{"compound": "hexagonal Ta₂SrCa₃O₉", "space_group": "No. 176", "method": "r2SCAN", "mean electronic relative permittivity": 3.391, "long-wavelength refractive index (mean over directions)": 1.842, "birefringence (extraordinary less ordinary index)": -0.121}
{"compound": "tetragonal CdBeGe₂P₄", "space_group": "No. 82", "method": "PBEsol", "remark": "doubtful", "mean electronic relative permittivity": 12.03, "long-wavelength refractive index (mean over directions)": 3.469}
{"compound": "rhombohedral lead sesquioxide", "space_group": "No. 148", "method": "LDA", "mean electronic relative permittivity": 6.854, "long-wavelength refractive index (mean over directions)": 2.618}
{"compound": "AgInGa4S4Se4", "space_group": "P-42m", "method": "PBEsol", "remark": "doubtful", "mean electronic relative permittivity": 7.947, "long-wavelength refractive index (mean over directions)": 2.819}
{"compound": "monoclinic lithium platinate", "space_group": "No. 12", "method": "AM05", "mean electronic relative permittivity": 5.425, "long-wavelength refractive index (mean over directions)": 2.329}
{"compound": "HfTiGe2O8", "space_group": "I-4", "system": "at 2 GPa", "method": "r2SCAN+D3(BJ)-ATM", "mean electronic relative permittivity": 5.152, "long-wavelength refractive index (mean over directions)": 2.270, "birefringence (extraordinary less ordinary index)": -0.088}
{"compound": "trigonal BiAlO₄", "space_group": "No. 152", "method": "AM05", "mean electronic relative permittivity": 4.135, "long-wavelength refractive index (mean over directions)": 2.033}
{"compound": "orthorhombic sodium tetrachloromercurate", "space_group": "No. 65", "method": "AM05", "mean electronic relative permittivity": 3.044, "long-wavelength refractive index (mean over directions)": 1.745}